crystal & symmetry & case & theory & remark & isotropic ¹¹⁵In hyperfine coupling a [MHz] & axial ¹¹⁵In hyperfine coupling b (A∥ = a + 2b) [MHz] \\
\hline
bixbyite In2O3 & Ia-3 & N on O's site next to Si on In's site, charge +3, spin 1/2, on the In site with 6 O at a mean 2.19 Å, about C1 symmetry, nucleus: In with 5 O at 2.12 to 2.15 Å, 3.0 Å from the atom with the most spin & DFT-HSE06 & the isotropic part lacks core polarization & -14.6 & 0.83 \\
InGaZnO$_{4}$ & P2/m & interstitial F neighboring substitutional Sn on the Ga site, Ga and Zn ordered in rows, charge +1, spin 1/2, about Cs symmetry, nucleus: In with 6 O at 2.16 to 2.26 Å, 5.15 Å from the atom with the most spin & r2SCAN on HSE06 geometries & the isotropic part lacks core polarization & -9.44 & 0.14 \\